Computed values

According to HSE06, Sb3TeSe2 (P-3m1) (remark: doubtful: the gap is so narrow that the bands may be crossed or inverted) has a calculated band gap E$_g$ of 0.09 eV.
At the GW (G0W0@PBE) level, Li$_5$PS$_4$Cl$_2$ (Amm2) shows a calculated band gap E$_g$ of 4.70 eV.
According to PBE, Zr$_2$BiKO$_6$ (P4/mmm) has a conduction-band effective mass of 0.45 m₀.
According to PBEsol, defect chalcopyrite CdAl2S4 (I-4) (at 2 GPa) has a lowest optical-branch frequency at the BZ center (negative for an imaginary mode) of 87.94 cm⁻¹, a one-third of the trace of the high-frequency dielectric tensor of 5.474, an orientationally averaged refractive index in the long-wavelength limit of 2.340 and a double refraction (n$_e$ − n$_o$) of -0.027.
At the PBE level, SiTi (I$\bar{4}$m2) (in the unit cell of SiSn) shows a density of states N(E) averaged over approximately E$_F$ ± 0.2 eV of 0.534 states/eV per atom and an average v$_F$ of 2.967 10⁵ m/s.
According to PBE, Al$_3$Cu$_3$Rh$_2$ (P$\bar{6}$m2) has an average volume per atom of 14.6 Å^3/atom.
According to LDA, TiZr$_2$HfN$_4$ (Cm) (remark: doubtful: it includes the strain energy of another functional's geometry) has an energy per atom referenced to the Pmm2-ordered phase with 62% unlike pairs of -4.791 meV/atom.
According to PBEsol, SnAl$_2$SrO$_6$ (I$\bar{4}$2m) has a conduction-band effective mass of 0.31 m₀.
At the PBE level, TiSnBa$_2$O$_6$ (Pmm2) shows a heat of formation of -2.63 eV per atom.
According to PBE, a sheet of MoS$_2$ has a lowest optical-branch frequency at the BZ center (negative for an imaginary mode) of 274.2 cm⁻¹.
According to PET-MAD-S 1.6 (machine-learned potential), PbCdCs$_2$I$_6$ (Fm$\bar{3}$m) has a bulk elastic modulus of 18 GPa.
At the HSE06 level, ordered Ga$_{0.5}$Al$_{0.5}$N (P3m1) (P3m1 ordered phase, 17% dissimilar pairs) (remark: doubtful: it includes the strain energy of another functional's geometry) shows an energy per atom referenced to the P3m1-ordered phase with 33% unlike pairs of -0.786 meV/atom.